{"formula": "orthorhombic Sn3HfO8(0 1 0) surface", "sg": "#65", "case": "6.9 Å thick layer", "xc": "SevenNet-0 (machine-learned potential)", "specific surface energy [J/m^2]": 0.90}
{"formula": "HfGeO4", "sg": "I-4m2", "xc": "HSE06@PBE", "calculated direct band gap [eV]": 5.103}
{"formula": "WC-type NbN", "sg": "P-6m2", "case": "(11-20) surface, 8.8 Å film", "xc": "WC", "remark": "doubtful: it includes the strain energy of another functional's geometry", "specific surface energy [J/m^2]": 3.20}
{"formula": "orthorhombic W2NbTaS8", "sg": "#44", "case": "neutral S monovacancy (site 2 of 4), supercell size: 24 atoms", "xc": "PBE+D3(BJ)", "D(E) averaged from about 0.4 eV below to about 0.4 eV above E_F [states/eV per atom]": 0.250}
{"formula": "wurtzite HgS(11-20) surface", "sg": "#186", "case": "10.4 Å thick layer", "xc": "DFT (PBEsol)", "nearest-neighbor distance averaged over all atoms [Å]": 2.448, "geometric slab thickness excluding atomic radii [Å]": 8.374, "shortest interatomic distance [Å]": 2.350}
{"formula": "tetragonal PdNiCo4Fe6", "sg": "#139", "xc": "PW91", "calculated E_g [eV]": 0.00}
{"formula": "rhombohedral Zn3BeS3Se(11-20) surface", "sg": "#160", "case": "5.6 Å thick layer", "xc": "DFT-LDA", "VBM depth below vacuum [eV]": 6.14}
{"formula": "cubic AlNi(0 0 1) surface", "sg": "#198", "case": "6.9 Å thick layer", "xc": "DFT (PBE)", "specific surface energy [J/m^2]": 1.78}
{"formula": "orthorhombic MoWNb(1 0 0) surface", "sg": "#42", "case": "6.3 Å thick layer", "xc": "DFT (PBE)", "remark": "doubtful: it includes the strain energy of another functional's geometry", "specific surface energy [J/m^2]": 3.55}
{"formula": "chalcostibite CuSbS2", "sg": "#62", "case": "Zn atom occupying a Cu lattice site, 12.5% Zn-doped", "xc": "DFT (PBE)", "a-axis lattice constant [Å]": 6.138, "unit cell dimension b [Å]": 3.864, "unit-cell edge length c [Å]": 14.49, "average distance from the dopant site to its 4 nearest neighbors [Å]": 2.365, "relative variation of the volume per atom [%]": 0.884}
{"formula": "trigonal SnSi3(11-20) surface", "sg": "#156", "case": "4.1-Å-thick slab passivated with hydrogen", "xc": "SCAN", "calculated E_g [eV]": 2.94}
{"formula": "tetragonal In5IrLa", "sg": "#123", "case": "Ag atom occupying an Ir lattice site, substituted fraction x = 1/4", "xc": "PET-MAD-S 1.6 (machine-learned potential)", "substitutional energy [eV]": 1.27}
{"formula": "trigonal Mg2CaSb2(0001) surface", "sg": "#164", "case": "14.9 Å thick layer", "xc": "PBE+D3(BJ)", "VBM depth below vacuum [eV]": 3.88}
{"formula": "monoclinic ZnH2SeO5", "sg": "#15", "xc": "DFT (PBE)", "density [g/cm3]": 3.688, "nearest-neighbor distance averaged over all atoms [Å]": 1.494, "a-axis lattice constant [Å]": 7.045, "unit cell dimension b [Å]": 8.243, "unit-cell edge length c [Å]": 7.768, "lattice parameter β (conventional cell) [deg]": 115.4}
{"formula": "Ni2Cu3", "sg": "C2/m", "case": "(100) surface, 10.8 Å film", "xc": "SevenNet-l3i5 (machine-learned potential)", "specific surface energy [J/m^2]": 1.86}
{"formula": "orthorhombic PtCs2H3F3(1 1 0) surface", "sg": "#42", "case": "12.4 Å thick layer", "xc": "DFT (PBEsol)", "specific surface energy [J/m^2]": 0.15}
{"formula": "GeCrTe3", "case": "vanadium atom occupying a Cr lattice site in a sheet, 25% V-doped", "xc": "HSE06 hybrid DFT", "VBM depth below vacuum [eV]": 5.34}
{"formula": "monoclinic Si4C2SnGe", "sg": "#6", "case": "Sb atom occupying a Ge lattice site, substituted fraction x = 1/4", "xc": "DFT (PBE)", "calculated energy of the lowest unoccupied state relative to the highest occupied state [eV]": 0.000}
{"formula": "4H-SiC", "case": "N atom occupying a C lattice site (site 1 of 2), substituted fraction x = 1/16", "xc": "r2SCAN meta-GGA", "remark": "doubtful: it includes the strain energy of another functional's geometry", "substitutional energy [eV]": 0.28}
{"formula": "orthorhombic VNbTi2Ge8", "sg": "#21", "xc": "DFT (PBEsol)", "D(E) averaged from about 0.4 eV below to about 0.4 eV above E_F [states/eV per atom]": 0.422, "maximum zone-centre phonon frequency ω_max of the modelled cell [cm⁻¹]": 307.4, "ΔH_mix relative to TiVGe4 (F222) and TiNbGe4 (F222) [meV/atom]": 0.515}
{"formula": "orthorhombic ZrO2(0 0 1) surface", "sg": "#62", "case": "4.8 Å thick layer", "xc": "r2SCAN meta-GGA", "VBM depth below vacuum [eV]": 6.16}
{"formula": "rhombohedral MnO", "sg": "#166", "case": "neutral Li in an interstitial position, supercell size: 28 atoms", "xc": "DFT (PBE)", "remark": "doubtful", "cell spin magnetic moment [Bohr magnetons]": 0.926}
{"formula": "GeSc2Te4", "case": "free-standing 2D crystal", "xc": "DFT (PBE)", "electron affinity (EA) [eV]": 4.46}
{"formula": "θ-CuAl2(1 0 1) surface", "sg": "#140", "case": "7.5 Å thick layer", "xc": "DFT (PBEsol)", "specific surface energy [J/m^2]": 1.28}